Computed values

Calculations on Ge<sub>17</sub>Se<sub>2</sub> (R-3m, rhombohedral) with r2SCAN+rVV10 yield a bulk modulus B<sub>0</sub> of 70 GPa.

Calculations on CuTe (P-3m1, trigonal) with r2SCAN meta-GGA yield a bulk modulus B<sub>0</sub> of 33 GPa.

With r2SCAN meta-GGA, we obtain for B2 YZn (Pm-3m, cubic) a bulk modulus B<sub>0</sub> of 66 GPa. When it is measured, the bulk modulus is 62 GPa.

Calculations on Ge<sub>2</sub>Si (P4<sub>2</sub>/ncm, tetragonal) with r2SCAN+rVV10 yield a bulk modulus B<sub>0</sub> of 77 GPa.